orthorhombic Ag₃Sn(100)/orthorhombic Ta₃I₇(110) interface
functional: r2SCAN+rVV10
d_min (film–substrate): 2.94 Å
potential step due to the interface dipole: 0.124 eV

tetragonal titanium trialuminide (112)/monoclinic tantalum oxynitride (100) interface
functional: r2SCAN+rVV10
d_min (film–substrate): 1.95 Å
potential step due to the interface dipole: -0.762 eV

cubic zirconium carbide (100)/hexagonal lead iodide (0001) [4H polytype] interface
functional: r2SCAN+rVV10
d_min (film–substrate): 3.48 Å
potential step due to the interface dipole: 0.179 eV

tetragonal Ca₄Sb₂O(001)/cubic silicon(111) interface
functional: r2SCAN+rVV10
d_min (film–substrate): 2.73 Å